First-principles data

DFT-r2SCAN predicts that Sn4PbGeSi2 [Cm] (+3% biaxial strain in the (001) plane) has a maximum distance from Si to its first-shell neighbors of 2.739 angstrom and a strain perpendicular to the (001) plane of -2.410 %.

DFT-r2SCAN gives Mg2NaKSi4O10F2 [C2/m] (ε_[100] = -4.5%, uniaxial) a maximum distance from Si to its first-shell neighbors of 1.646 angstrom and an avg. transverse strain ε_T of 1.146 %.

DFT-r2SCAN predicts that wurtzite-stannite Cu2MgSiSe4 has a maximum distance from Si to its first-shell neighbors of 2.301 angstrom.

DFT-r2SCAN gives PbSi7C2Ge6 [Imm2] (+1.6% uniaxial strain along [001]) a maximum distance from Si to its first-shell neighbors of 2.322 angstrom and an avg. transverse strain ε_T of -0.496 %.

DFT-r2SCAN predicts that PbSi3CGe3 [Amm2] has a maximum distance from Si to its first-shell neighbors of 2.133 angstrom.

DFT-r2SCAN gives GeSi3C6 [Cm] (at a pressure of 15 GPa) a maximum distance from Si to its first-shell neighbors of 1.906 angstrom and a volume change of -6.025 %.

DFT-r2SCAN gives C49 ZrSi2 (at a pressure of 6 GPa) a maximum distance from Si to its first-shell neighbors of 2.931 angstrom and a volume change of -4.269 %.

DFT-r2SCAN gives Si2N2O [Cmc21] a maximum distance from Si to its first-shell neighbors of 1.729 angstrom.

HSE06+D3 predicts that HP1-SiS2 [P21/c] (at 4 GPa) has a maximum distance from Si to its first-shell neighbors of 2.116 angstrom and a volume change of -16.03 %.

DFT-r2SCAN predicts that SnSi3 [Pmma] (ε_[001] = -2%, uniaxial) has a maximum distance from Si to its first-shell neighbors of 2.545 angstrom and an avg. transverse strain ε_T of 0.597 %.

DFT-r2SCAN predicts that CrB-type YSi [Cmcm] (biaxial ε_∥ = +1.5%, (100) plane) has a maximum distance from Si to its first-shell neighbors of 2.529 angstrom and a strain perpendicular to the (100) plane of -0.908 %.

DFT-HSE06 predicts that Sr2SiF8 [C2/m] (+1% uniaxial strain along [001]) has a maximum distance from Si to its first-shell neighbors of 1.720 angstrom and an avg. transverse strain ε_T of -0.236 %.

DFT-r2SCAN predicts that Sn3Si2 [Imm2] (-1% uniaxial strain along [010]) has a maximum distance from Si to its first-shell neighbors of 2.618 angstrom and an avg. transverse strain ε_T of 0.228 %.

DFT-PBEsol predicts that Si3C [Pmn2_1] (biaxial ε_∥ = -1%, (100) plane) has a maximum distance from Si to its first-shell neighbors of 1.957 angstrom and a strain perpendicular to the (100) plane of 0.839 %.

DFT-r2SCAN gives SnSiGe2 [Pm] (ε_[010] = -1%, uniaxial) a maximum distance from Si to its first-shell neighbors of 2.545 angstrom and an avg. transverse strain ε_T of 0.204 %.

DFT-r2SCAN predicts that Mo4NbSi [Amm2] (ε_[001] = +1%, uniaxial) has a maximum distance from Si to its first-shell neighbors of 3.226 angstrom and an avg. transverse strain ε_T of -0.333 %.

DFT-HSE06 gives Ge5Si3 [Cm] (biaxial ε_∥ = -2%, (010) plane) a maximum distance from Si to its first-shell neighbors of 2.401 angstrom and a strain perpendicular to the (010) plane of 0.960 %.

r2SCAN+D3(BJ) gives SiTe [Cmc2_1] (biaxial ε_∥ = -3%, (010) plane) a maximum distance from Si to its first-shell neighbors of 2.510 angstrom and a strain perpendicular to the (010) plane of 2.607 %.

DFT-r2SCAN predicts that SiO2 [Cc] (biaxial ε_∥ = +0.8%, (010) plane) has a maximum distance from Si to its first-shell neighbors of 1.614 angstrom.

DFT-r2SCAN gives Sn2GeSi [Fmm2] a maximum distance from Si to its first-shell neighbors of 2.622 angstrom.

DFT-r2SCAN predicts that SiGe [Fmmm] (biaxial ε_∥ = -1%, (001) plane) has a maximum distance from Si to its first-shell neighbors of 2.419 angstrom and a strain perpendicular to the (001) plane of 0.709 %.

DFT-PBEsol gives Sn5Si7 [Cm] (at a pressure of 1.5 GPa) a maximum distance from Si to its first-shell neighbors of 2.613 angstrom and a volume change of -2.663 %.

DFT-r2SCAN gives TaMo2TiSi4 [Pmm2] a maximum distance from Si to its first-shell neighbors of 3.115 angstrom.

DFT-HSE06 gives open-framework Si (Si24) [Cmcm] (+1.6% uniaxial strain along [010]) a maximum distance from Si to its first-shell neighbors of 2.392 angstrom and an avg. transverse strain ε_T of -0.321 %.